DFT results

[PET-OMat-S (machine-learned potential)] Al1 Ni7 [#139], biaxially strained by -1.5% in the (100) plane: lowest zone-center optical phonon frequency (negative if imaginary) = 149.2 cm^-1